Within HLE16, Rb3Mn2Br7 [I4/mmm] (remark: not the ground state) is found to have a maximum atom-resolved spin moment of 4.651 μB.